Calculated properties

With DFT (PBEsol), we obtain for the Hf atom at the [1-100]-axis symmetric tilt grain boundary on the (11-21) plane of hcp Ru (solute concentration at the boundary of 1 atom/0.84 nm²) (remark: the same calculation in r2SCAN missed its lab check) a segregation energy from a substitutional site in bulk Ru (negative if bound) (most stable site) of -0.52 eV.

With RPBE, we obtain for Cl at the coincidence-site interface formed by Ru(0001) and low (α) quartz SiO2(0001) with O termination (1 solute per 0.82 nm², 13:4 surface unit cell match, twist angle 13.9°, SiO2 strain -0.9% and -0.9%) (remark: not checked against measurements; an idealized interface, with no sites tried inside the SiO2; a lower, rearranged form isn't counted; may depend strongly on the coverage) a segregation energy from a substitutional site in bulk Ru (negative if bound) (most stable site) of -3.19 eV.